hybrid DFT (HSE06) gives a Pd_C center in carbon in Fd-3m (charge +1, spin 1/2, about C3v symmetry, nucleus: C with 4 C at 1.54 to 1.57 Å, 2.55 Å from the atom with the most spin, mean of 6 alike) a ¹³C Fermi contact term a of 6.28 MHz, a dipolar part of the ¹³C hyperfine interaction, (A∥ − A_iso)/2 of 1.32 MHz, a Voronoi spin population of the atom of 0.009 electrons, a s-orbital spin population in the atom's PAW sphere of 0.001 electrons and a p-projected spin magnetization within the atom's PAW sphere of 0.006 electrons. PBEsol on HSE06 geometries predicts that N_C-Be_Si in 4H-silicon carbide (4H polytype, charge 0, spin 1/2, on the hexagonal site of C and the hexagonal site of Si, about Cs symmetry, nucleus: C with 3 Si at 1.86 Å, with the most spin) has a ¹³C Fermi contact term a of 38.0 MHz, a dipolar part of the ¹³C hyperfine interaction, (A∥ − A_iso)/2 of 33.5 MHz and a Voronoi spin population of the atom of 0.365 electrons.